Computed values

Formula & Symmetry & Case & Theory & Remark & Result \\
\hline
GeSi$_{5}$ & P2/m & at 2 GPa & GFN1-xTB (tight binding) & - & hole conductivity effective mass (directional harmonic mean) 0.276 m0 \\
LaScB2O6 & R-3 & -1.5% uniaxial strain along [11-20] & r2SCAN & doubtful & hole conductivity effective mass (directional harmonic mean) 1.873 m0 \\
Mg$_{2}$CdZn$_{2}$S$_{5}$ & Imm2 & - & r2SCAN & - & hole conductivity effective mass (directional harmonic mean) 0.675 m0 \\
GaAl3O6 & Cm & - & PBEsol & - & hole conductivity effective mass (directional harmonic mean) 3.402 m0 \\
WGePbO$_{6}$ & P2 & on the lattice of ZrGePbO6 & PBE & doubtful & hole conductivity effective mass (directional harmonic mean) 2.462 m0 \\
MgZn$_{3}$O$_{4}$ & P3m1 & +1.6% biaxial strain in the (0001) plane, other dimensions held & r2SCAN & - & hole conductivity effective mass (directional harmonic mean) 0.748 m0; strain-induced change in total energy 6.071 meV per atom; average in-plane normal stress (+ tensile, − compressive) 5.031 GPa \\
SrBi2TiO6 & R32 & - & BLYP & - & hole conductivity effective mass (directional harmonic mean) 0.643 m0 \\
NaInO$_{2}$ & R$\bar{3}$m & - & PBEsol & doubtful & hole conductivity effective mass (directional harmonic mean) 1.442 m0 \\
Al$_{4}$AsSb$_{3}$ & Cm & at 0.5 GPa & PBEsol & - & hole conductivity effective mass (directional harmonic mean) 0.190 m0 \\
Ag$_{6}$AsPS$_{6}$ & R3 & +1.2% uniaxial strain along [0001] & r2SCAN & - & hole conductivity effective mass (directional harmonic mean) 0.573 m0 \\
Pt$_{3}$ZnO$_{6}$ & Cmmm & +0.5% uniaxial strain along [100] & PBEsol & doubtful & hole conductivity effective mass (directional harmonic mean) 0.831 m0 \\
HfSn3S8 & R-3m & +1.5% biaxial strain in the (0001) plane, other dimensions held & PBEsol & - & hole conductivity effective mass (directional harmonic mean) 1.067 m0; strain-induced change in total energy 2.720 meV per atom; average in-plane normal stress (+ tensile, − compressive) 1.427 GPa \\
Sb$_{2}$WO$_{6}$ & Aea2 & - & r2SCAN & - & hole conductivity effective mass (directional harmonic mean) 1.860 m0 \\
CdHg$_{2}$Te$_{3}$ & C2 & +1.5% uniaxial strain along [100] & PBEsol & - & hole conductivity effective mass (directional harmonic mean) 0.553 m0; strain-induced change in total energy 0.750 meV per atom; uniaxial stress (+ tensile, − compressive) 0.514 GPa \\
YLuO$_{3}$ & P3m1 & - & PBE & - & hole conductivity effective mass (directional harmonic mean) 0.838 m0; VRH shear modulus G 40.37 GPa; polycrystalline Young's modulus (Hill) 110.9 GPa; elastic stiffness coefficient c$_{11}$ 251.2 GPa; elastic stiffness coefficient c$_{12}$ 144.5 GPa \\
Ca$_{2}$ZrTiO$_{6}$ & Pmm2 & - & PBE & doubtful & hole conductivity effective mass (directional harmonic mean) 1.738 m0 \\